{"formula": "Ga3AlO6", "sg": "Cm", "xc": "PBE+D3(BJ)", "remark": "doubtful: it includes the strain energy of another functional's geometry", "E_mix (ref. Ga2O3 and Al2O3, both C2/m) [meV/atom]": 1.196}